Q: What does PET-MAD-S 1.6 (machine-learned potential) give for ordered Rb1.5K0.5Te (P-4m2, No. 115)?
A: The elastic constant C44 is 5.24 GPa, the Poisson's ratio (Hill average) is 0.294, the longitudinal speed of sound in a polycrystal is 2.597 km/s, the transverse speed of sound in a polycrystal is 1.404 km/s and the elastic Debye temperature is 126.6 K.

Q: What does PBEsol+D3(BJ) give for Cd2 Pb1 Se4 Zn1 (Pm, No. 6) (remark: doubtful: it includes the strain energy of another functional's geometry)?
A: The formation energy is -0.4 eV/atom.